DFT results

We ran HSE06-D3(BJ)//r2SCAN+rVV10 on the reaction Al* + 3 F* + 3 H2(g) → Al vacancy + AlH3(g) + 3 HF(g) at a top Al atom (originally bonded to 5 F) on non-crystalline AlF3 (1.39 nm² cell) (remark: r2SCAN+rVV10 missed its lab check on which materials etch; one site of one small amorphous model) and found that its overall reaction energy per atom removed is 8.75 eV.

When wurtzite GaN carrying Zn on the cation sublattice at 8.33% site occupancy and O on the anion sublattice at 8.33% site occupancy (stress-free, one quasi-random Ga44Zn4N44O4 cell) is calculated with r²SCAN (remark: not checked against measurements), the electromechanical coupling kt² is 1.6 %.